Simulation summary

We ran binary-encounter-Bethe (BEB) theory on G0W0 levels//ωB97X-D3(BJ) on gaseous SiEt(OMe)3 (name: ethyltrimethoxysilane) (remark: not checked against measurements) and found that its total electron-impact ionization cross section at 100 eV is 22.7 Å², its total electron-impact ionization cross section at 200 eV is 18.4 Å², its total electron-impact ionization cross section at 500 eV is 11.0 Å² and its total electron-impact ionization cross section at 1000 eV is 6.68 Å².
We ran binary-encounter-Bethe (BEB) theory on G0W0 levels//ωB97X-D3(BJ) on gaseous Cr(OAc)3 (name: tris(acetato)chromium) (remark: not checked against measurements) and found that its total electron-impact ionization cross section at 100 eV is 26.7 Å², its total electron-impact ionization cross section at 200 eV is 22.7 Å², its total electron-impact ionization cross section at 500 eV is 14.1 Å² and its total electron-impact ionization cross section at 1000 eV is 8.75 Å².
When gaseous LaCl2(OSiMe3) (name: dichloro(trimethylsiloxo)lanthanum) is calculated with binary-encounter-Bethe (BEB) theory on Hartree-Fock orbitals with an ωB97M-V threshold (remark: not checked against measurements), the total electron-impact ionization cross section at 100 eV is 23.5 Å², the total electron-impact ionization cross section at 200 eV is 18.4 Å², the total electron-impact ionization cross section at 500 eV is 10.7 Å² and the total electron-impact ionization cross section at 1000 eV is 6.44 Å².
We ran binary-encounter-Bethe (BEB) theory on G0W0 levels//ωB97X-D3(BJ) on gaseous ScBr3 (name: scandium tribromide) (remark: not checked against measurements) and found that its total electron-impact ionization cross section at 100 eV is 15.1 Å², its total electron-impact ionization cross section at 200 eV is 11.3 Å², its total electron-impact ionization cross section at 500 eV is 6.38 Å² and its total electron-impact ionization cross section at 1000 eV is 3.80 Å².
When gaseous TiF4(NMe3) (name: tetrafluoro(trimethylamine)titanium) is calculated with binary-encounter-Bethe (BEB) theory on G0W0 levels//ωB97X-D3(BJ) (remark: not checked against measurements), the total electron-impact ionization cross section at 100 eV is 18.4 Å², the total electron-impact ionization cross section at 200 eV is 15.9 Å², the total electron-impact ionization cross section at 500 eV is 10.0 Å² and the total electron-impact ionization cross section at 1000 eV is 6.28 Å².
When gaseous c-C5F8 (name: octafluorocyclopentene) is calculated with binary-encounter-Bethe (BEB) theory on G0W0 levels//ωB97X-D3(BJ) (remark: not checked against measurements), the total electron-impact ionization cross section at 100 eV is 16.2 Å², the total electron-impact ionization cross section at 200 eV is 15.0 Å², the total electron-impact ionization cross section at 500 eV is 9.97 Å² and the total electron-impact ionization cross section at 1000 eV is 6.37 Å².
We ran binary-encounter-Bethe (BEB) theory on G0W0 levels//ωB97X-D3(BJ) on gaseous TiCl2(OH)2 (name: dichlorodihydroxotitanium) (remark: not checked against measurements) and found that its total electron-impact ionization cross section at 100 eV is 14.0 Å², its total electron-impact ionization cross section at 200 eV is 11.4 Å², its total electron-impact ionization cross section at 500 eV is 6.79 Å² and its total electron-impact ionization cross section at 1000 eV is 4.15 Å².
We ran binary-encounter-Bethe (BEB) theory on G0W0 levels//ωB97X-D3(BJ) on gaseous SiS2 (name: silicon disulfide) (remark: not checked against measurements) and found that its total electron-impact ionization cross section at 100 eV is 9.80 Å², its total electron-impact ionization cross section at 200 eV is 7.18 Å², its total electron-impact ionization cross section at 500 eV is 3.96 Å² and its total electron-impact ionization cross section at 1000 eV is 2.34 Å².
We ran binary-encounter-Bethe (BEB) theory on G0W0 levels//ωB97X-D3(BJ) on gaseous SnCl4(NCMe) (name: (acetonitrile)tetrachlorotin) (remark: not checked against measurements) and found that its total electron-impact ionization cross section at 100 eV is 22.7 Å², its total electron-impact ionization cross section at 200 eV is 17.5 Å², its total electron-impact ionization cross section at 500 eV is 10.0 Å² and its total electron-impact ionization cross section at 1000 eV is 6.02 Å².
When gaseous GeCl3(OtBu) (name: (tert-butoxy)trichlorogermane) is calculated with binary-encounter-Bethe (BEB) theory on G0W0 levels//ωB97X-D3(BJ) (remark: not checked against measurements), the total electron-impact ionization cross section at 100 eV is 24.8 Å², the total electron-impact ionization cross section at 200 eV is 19.5 Å², the total electron-impact ionization cross section at 500 eV is 11.3 Å² and the total electron-impact ionization cross section at 1000 eV is 6.84 Å².